Calculated properties

| Crystal | Space group | Method | Result |
|---|---|---|---|
| BaPtZn2 | #63 | r²SCAN | average volume per atom 23.4 Å3/atom |
| BaGe3Te4 | #166 | r2SCAN+rVV10 with independent particles and HSE06's gap, where absorption reaches 1 per μm | photon energy at which the absorption coefficient reaches 1 μm⁻¹ 1.26 eV |